Calculated properties

A neutral Al vacancy defect (site 3 of 3) in orthorhombic WAl₃ (Pmm2) (32 atoms per supercell) was studied in PBEsol, where its density of states within about 0.4 eV of the Fermi level equals 0.371 states/eV per atom.
orthorhombic Fr₂NiH₂F₂ (Fmmm) was studied in PBEsol, where its energy of mixing from Fr2NiH4 and Fr2NiF4 in the I4/mmm structure equals 26.79 meV/atom.
Within HSE06, trigonal HgZn₅S₆ (P3m1) is found to have a calculated widest gap near the Fermi level of 2.079 eV and a calculated gap between filled and empty levels of 2.079 eV.
A neutral Ge vacancy (next to 4 Ni, 1 Pd and 4 Rh) in RhPdNi2Ge2 (P4mm) (24-atom cell, from the pure elements) was studied in LDA (remark: doubtful: it includes the strain energy of another functional's geometry), where its formation energy equals 4.2 eV.
A neutral Li vacancy in LiLa2SbO6 (P21/c) (40-atom cell, from the pure elements) was studied in PBEsol, where its formation energy equals 5.2 eV.
Within HSE06, hexagonal TaSn₂(0001) surface (P6₄22) (12.3-Å-thick slab) is found to have a calculated band gap of 0.0 eV.
The (110) surface of Rb2PdF3Br (Amm2) (5.4 Å film) was studied in r2SCAN (remark: doubtful: the cells may differ in a second way, such as a distortion that only some of them made, so their differences needn't come from the stated change), where its electron affinity equals 3.4 eV.
Neutral interstitial O in hexagonal Sr₃Ca₂Sb₃ (P6₃/mcm) (32 atoms per supercell) was studied in HSE06, where its density of states within about 0.4 eV of the Fermi level equals 0.182 states/eV per atom.
Within HSE06, Hg substituting for In in In2AlN2As (Imm2) (1 in 10) is found to have a substitution energy of 2.1 eV.
Within SevenNet-l3i5 (machine-learned potential), Hf6AlAs2 (P-62m) is found to have an elastic constant C44 of 53.68 GPa, a Poisson's ratio (Hill average) of 0.375, a longitudinal speed of sound in a polycrystal of 3.768 km/s, a transverse speed of sound in a polycrystal of 1.687 km/s and an elastic Debye temperature of 209.3 K.
tetragonal ordered Sr₀.₇₅Ca₀.₂₅S(1 1 0) surface (P4/mmm) (8.8-Å-thick slab) was studied in AM05, where its calculated band gap equals 2.6 eV.
Within r2SCAN, the (001) surface of HfPtGe (Pnma) (19.1 Å film) is found to have a mean distance to the nearest neighbour of 2.601 Å, a distance between the film's outermost nuclei of 17.82 Å and a shortest distance between two atoms of 2.496 Å.